Computed values

* hexagonal lanthanum(III) oxide, complex formed by nitrogen incorporated on the oxygen sublattice and a lanthanum vacancy, net charge +4, oxygen site of coordination number 4, defect symmetry C1: HSE06 at r2SCAN's lattice mean separation of the defect's nitrogen atom from 3 neighbouring oxygen atoms 1.242 angstrom